DFT results

Calculations on NbTiSi₄C₆ in Pmm2 with DFT (r2SCAN) yield an E_form of -0.2 eV per atom.
With hybrid DFT (HSE06), we obtain for ScLaS₂ in R3m (remark: doubtful: it includes the strain energy of another functional's geometry) an E_form of -2.1 eV per atom.
Calculations on Al₂B in R3̄m with DFT (r2SCAN) yield an E_form of 0.0 eV per atom.
Calculations on AuSrBaSb in F4̄3m with DFT (PBEsol) yield an E_form of -0.9 eV per atom.
Calculations on Pt₃SSe₅ in R3 with HSE06+D3(BJ) (remark: doubtful: it relaxed to a cell whose proportions differ from the given one's by over 8%) yield an E_form of -0.5 eV per atom.
Calculations on PbCdSSe in P6̄m2 with DFT (r2SCAN) yield an E_form of -0.6 eV per atom.
Calculations on SnSr₃O₄ in Amm2 with DFT (r2SCAN) yield an E_form of -2.6 eV per atom.
With r2SCAN-L, we obtain for Ni₃Nb in Pm3̄n an E_form of -0.2 eV per atom. Experiment gives Ni3Nb (δ) a formation enthalpy of -130 kJ/mol.